Computed values

Task: estimate the r²SCAN result for the extrinsic stacking fault on (111) in AlSb (space group F-43m) (remark: not checked against measurements).
Answer: planar fault energy 27.0 mJ/m² and unrelaxed fault energy 28.0 mJ/m²

Q: What does RPBE on r²SCAN geometries give for the intrinsic stacking fault on (111) in Ir (space group Fm-3m) (under 3% compressive strain along the plane's normal, counting the work against that constant stress) (remark: not checked against measurements)?
A: The planar fault energy is 353 mJ/m².

Task: estimate the LDA on r²SCAN geometries result for the extrinsic stacking fault on (111) in BAs (space group F-43m) (remark: not checked against measurements).
Answer: planar fault energy 4.5 mJ/m²

Task: estimate the PBEsol on r²SCAN geometries result for the coherent twin interface on the (111) plane in ZnSe (space group F$\bar{4}$3m) (rotational twin, p-type, carrier concentration 10×10^20 cm^-3) (remark: not checked against measurements).
Answer: planar fault energy 10.2 mJ/m²

Task: estimate the PBEsol on r²SCAN geometries result for the (10$\bar{1}$0) inversion domain boundary with the IDB* structure in BeO (space group P6$_{3}$mc) (ε$_{zz}$ = +3% (z ∥ plane normal), enthalpy at the corresponding fixed σ$_{zz}$) (remark: not checked against measurements).
Answer: planar fault energy 187 mJ/m²

Q: What does HSE06 on r²SCAN geometries give for the twin lamella three spacings thick on (111) in CdTe (space group F-43m) (both faces together) (remark: not checked against measurements)?
A: The planar fault energy is 9.1 mJ/m².

Q: What does LDA on r²SCAN geometries give for the coherent twin interface on the (111) plane in TiPt$_{3}$ (space group Pm$\bar{3}$m) (remark: not checked against measurements)?
A: The planar fault energy is -47.1 mJ/m².

Q: What does PBEsol on r²SCAN geometries give for the intrinsic stacking fault on (111) in GaSb (space group F-43m) (under 2% compressive biaxial strain in the plane) (remark: not checked against measurements)?
A: The planar fault energy is 35.1 mJ/m².

Task: estimate the r²SCAN result for the extrinsic SF on (0001) in Hf (space group P6$_{3}$/mmc) (remark: not checked against measurements).
Answer: planar fault energy 494 mJ/m² and unrelaxed fault energy 513 mJ/m²

Q: What does r²SCAN give for the coherent twin boundary on (111) in ZnS (space group F-43m) (a rotation twin, under 2% tensile biaxial strain in the plane) (remark: not checked against measurements)?
A: The planar fault energy is 7.8 mJ/m².

Q: What does r²SCAN give for the I2 stacking fault on (0001) in a random wurtzite Ga0.5Al0.5N alloy (without segregation) (remark: this method missed its lab check)?
A: The specific fault energy is 99.0 mJ/m².

Task: estimate the LDA on r²SCAN geometries result for the (0001) 1SSF(2,4) in SiC (space group P6$_{3}$mc) (6H polytype, Zhdanov notation read towards the Si face).
Answer: planar fault energy 3.0 mJ/m²

Task: estimate the LDA on r²SCAN geometries result for the (110) antiphase boundary in InP (space group F$\bar{4}$3m) (translated parallel to the fault from the ideal position, stretched 3% perpendicular to it at constant stress, mechanical work included) (remark: not checked against measurements).
Answer: planar fault energy 380 mJ/m²

Task: estimate the HSE06 on r²SCAN geometries result for the (10$\bar{1}$0) inversion domain boundary with the IDB* structure in ZnO (space group P6$_{3}$mc) (3% compressive strain normal to the plane, including the work done against the constant normal stress) (remark: not checked against measurements).
Answer: planar fault energy 187 mJ/m²

Q: What does PBEsol on r²SCAN geometries give for the (0001) lamella of four cubic-stacked layers in Cd (space group P6$_{3}$/mmc) (both interfaces combined) (remark: not checked against measurements)?
A: The planar fault energy is 141 mJ/m².

Task: estimate the PBEsol on r²SCAN geometries result for the inversion domain boundary of the type IDB* on (11-20) in InN (space group P63mc) (remark: not checked against measurements).
Answer: planar fault energy 240 mJ/m²

Task: estimate the LDA on r²SCAN geometries result for the (110) antiphase boundary in BN (space group F$\bar{4}$3m) (after a lateral shift from the ideal structure, 2% in-plane biaxial compressive strain) (remark: not checked against measurements).
Answer: planar fault energy 6321 mJ/m²

Task: estimate the PBEsol on r²SCAN geometries result for the (111) ISF in ZnTe (space group F$\bar{4}$3m) (ε$_{zz}$ = +3% (z ∥ plane normal), enthalpy at the corresponding fixed σ$_{zz}$) (remark: not checked against measurements).
Answer: planar fault energy 15.6 mJ/m²

Task: estimate the r²SCAN result for the coherent twin boundary on (111) in InAs (space group F-43m) (a rotation twin, with 2×10²⁰ free electrons per cm³) (remark: not checked against measurements).
Answer: planar fault energy 15.6 mJ/m²

Task: estimate the r²SCAN result for the coherent twin interface on the (10$\bar{1}$1) plane in Y (space group P6$_{3}$/mmc) (remark: not checked against measurements).
Answer: planar fault energy 58.2 mJ/m²

Task: estimate the r²SCAN result for the growth-type intrinsic stacking fault (I1) on (0001) in Os (space group P6$_{3}$/mmc) (2% biaxial tensile strain in the plane) (remark: not checked against measurements).
Answer: planar fault energy 476 mJ/m²

Task: estimate the PBEsol on r²SCAN geometries result for the twin-like I3 (T2) stacking fault on (0001) planes in Si (space group P6$_{3}$/mmc) (remark: not checked against measurements).
Answer: planar fault energy -70.9 mJ/m²

Task: estimate the r²SCAN result for the I1 stacking fault on (0001) in GaN (space group P63mc) (under 2% compressive biaxial strain in the plane) (remark: not checked against measurements).
Answer: planar fault energy 22.2 mJ/m²

Task: estimate the PBEsol on r²SCAN geometries result for the intrinsic stacking fault on (111) in a random diamond-cubic Ge0.917Sn0.083 alloy (without segregation) (remark: the same calculation in r2SCAN missed its lab check).
Answer: specific fault energy 66.8 mJ/m²

Task: estimate the r²SCAN result for the (111) coherent twin boundary with a cation twin plane in ZrN (space group Fm$\bar{3}$m) (remark: not checked against measurements).
Answer: planar fault energy 43.8 mJ/m²

Task: estimate the PBEsol on r²SCAN geometries result for the (110) antiphase boundary in AlRu (space group Pm$\bar{3}$m) (1/2[1$\bar{1}$1] shift plus lateral slip off the ideal position, plane biaxially compressed by 2%) (remark: the same calculation in r2SCAN missed its lab check).
Answer: planar fault energy 542 mJ/m²

Task: estimate the RPBE on r²SCAN geometries result for random fcc Au$_{0.917}$Sn$_{0.083}$ alloy with an intrinsic stacking fault on (111) (in the absence of segregation) (remark: the same calculation in r2SCAN missed its lab check).
Answer: specific fault energy -6.1 mJ/m²

Task: estimate the PBEsol on r²SCAN geometries result for the growth-type intrinsic stacking fault (I1) on (0001) in Mg (space group P6$_{3}$/mmc) (remark: not checked against measurements).
Answer: planar fault energy 18.1 mJ/m²

Q: What does HSE06 on r²SCAN geometries give for the antiphase boundary on (110) in AlAs (space group F-43m) (after sliding sideways from the ideal structure, under 3% compressive strain along the plane's normal, counting the work against that constant stress) (remark: not checked against measurements)?
A: The planar fault energy is 969 mJ/m².

Q: What does RPBE on r²SCAN geometries give for the coherent twin interface on the (111) plane in Cu (space group Fm$\bar{3}$m) (2% biaxial compressive strain in the plane) (remark: not checked against measurements)?
A: The planar fault energy is 17.5 mJ/m².

Task: estimate the PBEsol on r²SCAN geometries result for the intrinsic stacking fault on (111) in CdS (space group F-43m).
Answer: planar fault energy -6.9 mJ/m²

Task: estimate the r²SCAN result for the intrinsic superlattice stacking fault (S-ISF) on (111) in ScAl$_{3}$ (space group Pm$\bar{3}$m) (translation 1/3[$\bar{1}$$\bar{1}$2], biaxial ε$_{∥}$ = −2% (compressive)) (remark: this method missed its lab check).
Answer: planar fault energy 279 mJ/m²